{"compound": "PbSi5C6", "space_group": "Cm", "system": "Ge_Si (site 3 of 5), substituted fraction x = 1/10", "method": "LDA", "remark": "doubtful: it includes the strain energy of another functional's geometry", "ΔE_sub [eV]": 1.05}